Computed values

Q: What does GGA-PBEsol give for antiperovskite MgCNi3?
A: The density of states within about 0.2 eV of the Fermi energy is 0.865 states/eV per atom.

Task: estimate the BLYP result for Ta3Al5 intermetallic (Pmmm) ((010) plane strained biaxially by +1.2%).
Answer: density of states within about 0.2 eV of the Fermi energy 0.479 states/eV per atom

Task: estimate the GGA-PBEsol result for the tin zinc oxide Sn2ZnO3 (Immm).
Answer: density of states within about 0.2 eV of the Fermi energy 0.132 states/eV per atom

Q: What does rSCAN give for the titanium tantalum niobium nitride TiTaNbN3 (Imm2) ((010) plane strained biaxially by +1.2%)?
A: The density of states within about 0.2 eV of the Fermi energy is 0.353 states/eV per atom.

Q: What does GGA-PBEsol give for a sheet of TaMoSeTe3 (+2% uniaxial strain in its plane, at right angles to a shortest lattice vector)?
A: The density of states within about 0.2 eV of the Fermi energy is 0.810 states/eV per atom, the strain-induced change in total energy is 3.118 meV atom⁻¹ and the σ_2D (uniaxial, tensile positive) is 1.485 N/m.

Q: What does GGA-PBE give for ordered Hf0.5Zr0.5Nb2 (F-43m) (lattice parameters set to HfZrW4 values)?
A: The density of states within about 0.2 eV of the Fermi energy is 1.554 states/eV per atom.

Task: estimate the r²SCAN result for the gallium germanide Ga3Ge2 (P4/mbm).
Answer: density of states within about 0.2 eV of the Fermi energy 0.446 states/eV per atom

Task: estimate the WC result for Nb2Ru4CuAl3 intermetallic (Amm2).
Answer: density of states within about 0.2 eV of the Fermi energy 0.542 states/eV per atom

Q: What does GGA-PBEsol give for Mn3Co3Pt2 (P4mm) (-1% biaxial strain in the (001) plane) (remark: not the ground state)?
A: The density of states within about 0.2 eV of the Fermi energy is 1.017 states/eV per atom, the spin polarisation in the vicinity of the Fermi level is -26.54 % and the largest on-site spin moment is 3.381 Bohr magnetons.

Q: What does GGA-PBEsol give for Ru4CoPtNi2 intermetallic (P4/mmm)?
A: The density of states within about 0.2 eV of the Fermi energy is 1.384 states/eV per atom, the spin polarisation in the vicinity of the Fermi level is -8.08 % and the largest on-site spin moment is 1.248 Bohr magnetons.

Q: What does r²SCAN give for Pb3Si5 (C222)?
A: The density of states within about 0.2 eV of the Fermi energy is 0.430 states/eV per atom.

Task: estimate the GGA-PBE result for the strontium titanium silicide SrTiSi2 (Pmc2_1).
Answer: density of states within about 0.2 eV of the Fermi energy 0.850 states/eV per atom, isotropic shear modulus μ (Hill approximation) 33.04 GPa and VRH Young's modulus 82.99 GPa